Calculated properties

crystal, theory, remark, migration barrier of the interstitial H [eV]
volume diffusion of hydrogen in ruthenium, RPBE, the same calculation in r2SCAN missed its lab check, 0.49